First-principles data

1. PtAl2 (space group Fm-3m), fluorite-type structure, under a constant hydrostatic pressure of 8 GPa, in tension along [100], other stresses relaxed, stress and strain counted from the hydrostatic state: DFT-PBEsol σ_true (tension, ε = 1%) 0.97 GPa, σ_true (tension, ε = 2.5%) 2.31 GPa, σ_true (tension, ε = 5%) 4.39 GPa, σ_true (tension, ε = 7.5%) 6.30 GPa
2. amorphous indium gallium zinc oxide with an atomic ratio of In:Ga:Zn = 4:1:1, In atom (neighbours O at 2.14, 2.14, 2.15, 2.19 and 2.22 Å; H at 2.06 Å; nearest metal In at 3.19 Å; 2.06 Å from the defect) at an O vacancy holding one H (charge +1; as H on metal; the missing O was bonded to 3 In; nearest metals In at 2.1 Å, In at 2.2 Å, In at 2.2 Å, In at 3.0 Å and In at 3.5 Å): HSE06 on r²SCAN geometries (remark: such values missed their lab check, which had only other elements; a learned potential made the glass) QCC C_Q for In-115 109 MHz, asymmetry parameter of the nuclear quadrupole interaction 0.66
3. one B atom on free-standing monolayer 1H-MoS₂ with O in place of one S of the upper face: r²SCAN+rVV10 (remark: r2SCAN+rVV10 missed the one such barrier measured; bonds of the sheet break open) energy of the membrane-crossing transition state relative to the separated atom and sheet -1.59 eV, saddle-point energy for passage through the sheet, relative to the pristine-sheet adatom 1.21 eV
4. intermediate 1 in the scission of the Si-O bond of SiO₂ (cluster model SiF₃-OSiH₃) by the OH⁻ anion in an aqueous medium, 2 further explicit waters, etchant at 1 mol/L, associative path; at this point: adduct: B3LYP-D4/C-PCM Si-O bond distance (bond to the leaving group) 1.669 Å
5. clean monoclinic ZrO₂(1̄11), ordered monolayer of the amine C6H7N (R-NH2 → RNH2*, R = phenyl), Γ = 2.25 molecules nm⁻², 1/cell: rev-vdW-DF2 (remark: this kind of calculation missed its lab check; such tilts were far too large) tail-group tilt (from surface normal) 64 deg
6. single manganese atom on the (211) face of molybdenum: transition-state theory on RPBE with r²SCAN+rVV10's prefactor (remark: the same calculation in r2SCAN+rVV10 missed its lab check on barriers) Γ_hop per path in the easiest direction at 25 °C 8.3e+06 s⁻¹, Γ_hop per path in the easiest direction at 100 °C 1.1e+08 s⁻¹, Γ_hop per path in the easiest direction at 250 °C 2e+09 s⁻¹, Γ_hop per path in the easiest direction at 400 °C 9.8e+09 s⁻¹
7. O vacancy close to the SiO₂/Al₀.₂₅Ga₀.₇₅N interface for the two polar orientations of Al₀.₂₅Ga₀.₇₅N, 1.1 Å into the amorphous SiO2 from interface 2, the N face, (000-1), of Al0.25Ga0.75N against SiO2, total charge 0, reaction: Si-Si + H2O → Si-OH + H-Si: RPBE (remark: one path at one site in one model; the bonds that change differ from those named; an end point may not be fully relaxed; more than one step, with one saddle converged; the reactants have a lower arrangement; not checked against measurements) Ea (forward) 2.21 eV
8. aqueous conversion of [Hg(C3H3O4)(H2O)4]⁺ (distorted trigonal bipyramidal, singlet, ligand bound by 1 carboxyl O, protonated at carboxyl O) to [Hg(C3H3O4)(H2O)5]⁺ (octahedral, singlet, ligand bound by 1 carboxyl O, protonated at carboxyl O), balanced by liquid water; ligand, in any protonation state: malonate: r²SCAN-D4/SMD//B3LYP-D4 with no outer waters (remark: not checked against measurements) standard Gibbs free energy change at 25 °C 3.5 kJ/mol
9. exchange reaction PtH(CH₃)(CO)₂(g) + BH₃(g) → PtH₂(CO)₂(g) + BH₂CH₃(g): transition-state theory with Eckart tunneling on CCSD(T)//ωB97X-D3(BJ) (remark: not checked against measurements; overstated, as the saddle lies below the reactants; its basis overbinds saddles with such heavy atoms, so the barrier is probably too low) common logarithm of the high-pressure limiting rate coefficient in cm³ molecule⁻¹ s⁻¹ at 100 °C -14.4, common logarithm of the high-pressure limiting rate coefficient in cm³ molecule⁻¹ s⁻¹ at 200 °C -14.2, common logarithm of the high-pressure limiting rate coefficient in cm³ molecule⁻¹ s⁻¹ at 300 °C -14.0, common logarithm of the high-pressure limiting rate coefficient in cm³ molecule⁻¹ s⁻¹ at 400 °C -13.9
10. GaAs (F-43m) with Pb on 1.56% of the Ga sites (3.4×10²⁰ cm⁻³), periodic array of neutral dopants, at the undoped r2SCAN lattice, no spin-orbit coupling: TASK on r²SCAN geometries (remark: not checked against measurements) calculated average majority-spin in-gap impurity band energy relative to the VBM 1.33 eV, calculated in-gap impurity band minimum above the VBM (majority spin) 0.97 eV, calculated in-gap impurity band (IB) upper edge for majority spin (VBM = 0) 1.42 eV, occupied fraction of the impurity-derived majority-spin gap states 93 %, percentage lead character of the dopant-induced in-gap band in the majority spin channel 27 %, combined contribution of the sites adjacent to the Pb dopant to the spin-majority defect band in the gap 47 %
11. orthorhombic Hf₀.₅Zr₀.₅O₂ capacitor with TiN(111) electrodes, added F atom (bonded to 1 Zr at 2.15 Å and 3 Ti at 2.18 to 2.22 Å; 1.1 Å outside the electrode's outer plane that the polarization points towards) at F on O's site (1.1 Å outside the electrode's outer plane that the polarization points towards) in a stack: PBEsol ΔSCF on r²SCAN geometries (remark: atoms' shifts narrowly missed their lab check; one small model of the interface; includes a wider rearrangement of the stack; atoms move off their sites; the stack's own moments are left out; the oxide's binding energies are probably too high) F 1s CEBE (zero at EF, scale calibrated to one measured line) 686.80 eV
12. BSG dielectric containing four boron atoms per 15 silicon atoms (represented by Si₃₀B₈O₇₂), one H2O molecule, site of lowest insertion energy in one supercell, nearest atom of the unperturbed glass 2.08 Å from its center, tightest contact O–B 1.71 Å: rev-vdW-DF2 on r²SCAN+rVV10 geometries (remark: not checked against measurements; the glass is a bond-switching model) E(host + dissolved gas) − E(host) − E(free gas) -0.48 eV
13. a-Ga-Zn-O (cation ratio Ga:Zn = 1:2), Zn atom (bonded to 5 O; 3.16 Å from the defect) at an O vacancy holding one H (charge -1; as H on metal; the missing O was bonded to 1 Ga and 3 Zn; nearest metals Zn at 1.3 Å, Ga at 1.7 Å, Zn at 2.0 Å, Zn at 2.1 Å and Zn at 3.2 Å): DFT-r2SCAN (remark: such values missed their lab check; a learned potential made the glass; it may ionize in a larger cell; metals trap two of the electrons, and in HSE06 such forms are almost never as stable as charge +1) QCC C_Q for Zn-67 -22.4 MHz, asymmetry parameter of the nuclear quadrupole interaction 0.58
14. wurtzite AlN (space group P63mc), Li on Al's site next to Ti on Al's site, charge -2, spin 1/2, about Cs symmetry, nucleus: Li with 4 N at 1.99 to 2.08 Å, part of the defect, 2.9 Å from the atom with the most spin: PBEsol on HSE06 geometries isotropic hyperfine constant a(⁷Li) -0.29 MHz, axial component b of the ⁷Li hyperfine tensor (A∥ = A_iso + 2b) 1.11 MHz, nuclear quadrupole coupling constant of lithium-7 -0.13 MHz, Voronoi spin population of the atom 0.006 electrons
15. interstitial Fe inside the layer in free-standing monolayer 1T-PtSe2: rev-vdW-DF2 ground-state charge for electron chemical potential at midgap 0.00 e
16. Al₂SbAs (space group P4̄m2), Ag_Al center, ordered alloy: DFT-HSE06 max. stable charge state q 0.00 e, minimum stable charge state -2 e
17. Ag solute at the Σ5 (210)[001] STGB in bcc W, taking the place of tungsten atoms, 1.11 solute atoms per square nanometre: DFT-r2SCAN nearest-neighbor Ag-W distance (shortest) 2.90 Å, net atomic charge of the Ag solute from Bader analysis -0.39 e, increase in normal expansion over the pure, solute-free grain boundary 0.01 Å
18. TaSi2 (space group P6222), B trapped at a vacancy of Si, B next to 7 Si and 5 Ta, including the vacancy's formation, B taken from B2H6 with release of H2, removed Si referred to the pure element: RPBE on rescaled r²SCAN geometries (remark: not checked against measurements) dissolution energy neglecting zero-point vibrations 1.51 eV, E_sol incl. r2SCAN ZPE 1.14 eV
19. 4H-SiC (space group P6₃mc), Nb_Si center, 1×10²⁰ defects per cm³ on Si k sites of the 4H polytype, -1 charge state, 2 unpaired electrons each, excluding scattering by free carriers, orientationally averaged: r²SCAN + T-matrix and Boltzmann transport (remark: this method missed its lab check on dopants that give free carriers; leaves out scattering by the defect's spin or reorientation; rough, as its electronic state depends on the k-points) κ_lat at 300 K with the defects modeled as pure mass disorder 195 W/m-K
20. N₂O on PF₃-precovered Rh(111) (3.0 PF₃/nm²), A = 1.01 nm²: r²SCAN+rVV10//rev-vdW-DF2 (remark: the same calculation in rev-vdW-DF2 missed its lab check on clean surfaces; the slab's lower magnetic state isn't used) adsorption energy (negative values indicate binding) -0.64 eV, shift in adsorption energy vs. the clean surface (positive if weaker) 0.15 eV
21. reaction Ni(iPr-dad)2(g) + 3/4 [AlH(CH3)2]2(g) → NiAl(s) + 1/2 Al(CH3)3(g) + 4 CH3CH(CH3)NCH2(g) + 1/2 CH3CCH(g), iPr-dad: 1,4-diisopropyl-1,4-diazabutadiene: optB88-vdW//rev-vdW-DF2 (remark: this method missed its lab check, putting depositions too far uphill) electronic energy change of the reaction, ΔE 1.81 eV, thermodynamic driving force as ΔG of reaction at 200 °C, each gas at 1 bar -1.11 eV, thermodynamic driving force as ΔG of reaction at 300 °C, each gas at 1 bar -1.69 eV, thermodynamic driving force as ΔG of reaction at 400 °C, each gas at 1 bar -2.26 eV
22. HfSiO4 (space group I41/amd), Al on Si's site next to P on Si's site, charge -1, spin 1/2, about C1 symmetry, nucleus: P with 4 O at 1.60 to 1.69 Å, part of the defect and with the most spin: DFT-HSE06 (remark: this charge is never the stable one; the isotropic part lacks core polarization) smallest-magnitude principal value of the ³¹P hyperfine tensor 2786 MHz, middle principal phosphorus-31 HFC value by magnitude 2827 MHz, strongest principal phosphorus-31 hyperfine coupling 3198 MHz
23. one-layer-thick 2D WS₂, one impact of a neutral 5 eV H atom, perpendicular impact aimed 0.49 Å off the topmost S and 1.42 Å off W 1.6 Å under the top, slab held at 0 K, depths counted downward from the highest host atom, negative above it: r²SCAN molecular dynamics (remark: one trajectory, not a mean) nearest-neighbor distance dNN of the projectile at 11.3 fs 1.87 Å, nearest-neighbor distance dNN of the projectile at 13.4 fs 1.61 Å, nearest-neighbor distance dNN of the projectile at 17.6 fs 1.61 Å, nearest-neighbor distance dNN of the projectile at 21.8 fs 2.39 Å, nearest-neighbor distance dNN of the projectile at 28 fs 2.52 Å, nearest-neighbor distance dNN of the projectile at 32.2 fs 3.11 Å
24. Al(N(CH₃)₂)Br₂* on D0₂₃-ZrAl₃(110) (Al-terminated): detailed balance with unit sticking on rev-vdW-DF2 (remark: this method missed its lab check on binding energies) base-10 logarithm of the desorption rate constant in s⁻¹ at 200 °C -10.3, base-10 logarithm of the desorption rate constant in s⁻¹ at 300 °C -5.3, base-10 logarithm of the desorption rate constant in s⁻¹ at 400 °C -1.9